Simulation summary

According to DFT-HSE06, the Cd1 Se3 Te1 Zn3 (11-20) surface (#156) (8.2-Å-thick slab) has a mean nearest-neighbour (NN) spacing of 2.472 Å, a slab thickness between the outermost nuclei of 7.553 Å and a minimum nearest-neighbour distance of 2.380 Å.